First-principles data

F impurity at the (11-22) symmetric tilt boundary with [1-100] tilt axis in hexagonal close-packed Ru, areal solute density 1/0.95 nm⁻² by r²SCAN (remark: not checked against measurements; the host has moments that may be an artifact) => surface segregation energy from a substitutional site in bulk Ru, solute at its most stable site on either fracture surface (negative if bound) -5.60 eV